Computed values

1. K₂PbHfTe₄ (#10): PBEsol (remark: doubtful: the gap is so narrow that the bands may be inverted) conduction-band effective mass 0.36 m₀
2. aluminum monoxycarbide (Al₂CO) (#122): PBEsol conduction-band effective mass 0.37 m₀